Simulation summary

r2SCAN ΔSCF on r2SCAN+rVV10 geometries run on clean Al(111), C atom (bonded to 3 H and O) of intact adsorbed MeOH, adsorption density 0.91 nm⁻² (remark: not checked against measurements) finished: core-level C 1s binding-energy shift (relative to C bonded to 3 H and O in gaseous MeOH, after adding the adsorbate-free surface's work function) = -1.21 eV, initial-state part of the C 1s shift (relative to C bonded to 3 H and O in gaseous MeOH, after adding the adsorbate-free surface's work function) = 1.55 eV, final-state (screening) part of the C 1s shift (relative to C bonded to 3 H and O in gaseous MeOH, after adding the adsorbate-free surface's work function) = -2.76 eV
r2SCAN ΔSCF on r2SCAN+rVV10 geometries run on α-cristobalite SiO2(101) with 4.9 single silanols per nm², C atom (bonded to 3 H and Ga; one of 3 alike) of intact adsorbed GaMe3, coverage 0.61 per nm² (remark: not checked against measurements) finished: EB(C 1s) − EB(C 1s, C bonded to 3 H and Ga in gas-phase GaMe3) = -0.77 eV, initial-state part of the C 1s shift (relative to C bonded to 3 H and Ga in gaseous GaMe3) = -0.17 eV, final-state (screening) part of the C 1s shift (relative to C bonded to 3 H and Ga in gaseous GaMe3) = -0.60 eV
HSE06 ΔSCF on r2SCAN+rVV10 geometries run on monoclinic HfO2(001) hydroxylated to 7.6 bridged OH groups/nm², C atom (in C5H7O2; bonded to O and 2 C; one of 2 alike) of reacted acetylacetone (enol) (split into C5H7O2 (on Hf) and H (on O)), adsorption density 0.95 nm⁻² (remark: not checked against measurements; other products may be lower) finished: C 1s core-electron binding energy shift (ΔCEBE) relative to C attached to O and 2 C in gas-phase 2,4-pentanedione, with bond lengths to heavy atoms of 1.31, 1.38 and 1.49 Å = -0.92 eV
PBEsol ΔSCF on r2SCAN+rVV10 geometries run on (2×2)-O/Ru(0001) (0.25 ML, hcp hollow), C atom (in C7H9; bonded to 3 H and C) of the adsorbed product of the step Ru(EtCp)2 → Ru(EtCp)* + EtCp*, adsorption density 0.99 nm⁻² (remark: not checked against measurements; the product may have lower forms; the hole is probably overscreened in this small cell) finished: core-level C 1s binding-energy shift (relative to C bonded to 3 H and C in gaseous Ru(EtCp)2, after adding the adsorbate-free surface's work function) = 0.22 eV
r2SCAN ΔSCF on r2SCAN+rVV10 geometries run on bare Ir(111), C atom (bonded to O and 2 C) of intact adsorbed acetone, coverage 0.98 per nm² (remark: not checked against measurements) finished: core-level C 1s binding-energy shift (relative to C bonded to O and 2 C in gaseous acetone, after adding the adsorbate-free surface's work function) = -2.17 eV, initial-state part of the C 1s shift (relative to C bonded to O and 2 C in gaseous acetone, after adding the adsorbate-free surface's work function) = 2.22 eV, final-state (screening) part of the C 1s shift (relative to C bonded to O and 2 C in gaseous acetone, after adding the adsorbate-free surface's work function) = -4.39 eV
RPBE ΔSCF on r2SCAN+rVV10 geometries run on clean Mo(110), C atom (bonded to 2 F and C, and to 2 Mo of the surface) of intact adsorbed hexafluorobutadiene, adsorption density 0.89 nm⁻² (remark: not checked against measurements; at best metastable, as a reacted form is lower) finished: C 1s core-level shift relative to C bonded to 2 F and one C in gas-phase C4F6 after adding the work function of the adsorbate-free surface = -3.55 eV
r2SCAN ΔSCF run on 4H-SiC, Si monovacancy neighboring H in an interstitial position, 4H polytype, charge -3, on the Si site with 4 C at 1.88 to 1.89 Å, atom: C with 1 H at 1.10 Å and 3 Si at 1.85 to 1.87 Å, 1.1 Å from the defect (remark: such values missed their lab check; it made C-H's shift too negative) finished: C 1s XPS chemical shift vs. the equivalent site in the defect-free crystal = -1.33 eV, C 1s binding energy minus its site-averaged value in the defect-free lattice = -1.36 eV
r2SCAN ΔSCF on r2SCAN+rVV10 geometries run on bare W(110), C atom (in CH3In; bonded to 3 H and In) of reacted InMe3 (split into CH3In (on W) and 2 × CH3 (on W)), coverage 0.88 per nm² (remark: not checked against measurements; other products may be lower; a charge-transfer final state, so the main line may lie higher) finished: C 1s core-level shift relative to C bonded to 3 H and In in gas-phase InMe3, with the work function of the adsorbate-free surface added = -0.90 eV, final-state (screening) part of the C 1s shift (relative to C bonded to 3 H and In in gaseous InMe3, after adding the adsorbate-free surface's work function) = -2.05 eV
HSE06 ΔSCF on r2SCAN+rVV10 geometries run on OH- and H-passivated Si(100)-2×1 (one of each per dimer, OH lining one side of the row and H the other), C atom (in C4H8O; bonded to 2 H and 2 C; one of 2 alike) of reacted butanal (inserted into a surface Si-Si bond), adsorption density 0.85 nm⁻² (remark: not checked against measurements; other products may be lower) finished: core-level C 1s binding-energy shift (relative to C bonded to 2 H and 2 C in gaseous butanal, 1.52 and 1.52 Å from its heavy neighbours) = -1.40 eV
PBEsol ΔSCF on r2SCAN+rVV10 geometries run on amorphous Al2O3 with 7.2 OH per nm², C atom (bonded to 3 H and C) of intact adsorbed EtSH, coverage 0.90 per nm² (remark: not checked against measurements; one small patch, and a learned potential made the glass; the surface is metastable, as it has a lower form) finished: C 1s XPS chemical shift from C bound to 3 H and one C in gas-phase CH3CH2SH = -0.73 eV
PBEsol ΔSCF on r2SCAN+rVV10 geometries run on CoSi2(111) without adsorbates, its outer trilayer consisting of one Co plane between two Si planes, C atom (in C4CoO4; bonded to O and Co, and to Co and Si of the surface) of reacted Co2(CO)8 (split into 2 × C4CoO4 (on Co and Si)), adsorption density 0.91 nm⁻² (remark: not checked against measurements; other products may be lower) finished: ΔBE(C 1s) vs. C bonded to O and Co in Co2(CO)8(g), bare-surface work function added = -2.76 eV
RPBE ΔSCF on r2SCAN+rVV10 geometries run on clean NiAl(110), C atom (in C2H3O; bonded to 3 H and C) of reacted acetic acid (split into C2H3O (on Al and Ni) and OH (on Al and Ni)), adsorption density 1.08 nm⁻² (remark: not checked against measurements; other products may be lower) finished: C 1s core-level shift relative to C bonded to 3 H and one C in gas-phase AcOH after adding the work function of the adsorbate-free surface = -2.02 eV